With DFT (r2SCAN), we obtain for Be<sub>2</sub>InSi<sub>2</sub>N<sub>5</sub> (space group P2<sub>1</sub>, No. 4) a computed band gap E<sub>g</sub> of 3.65 eV.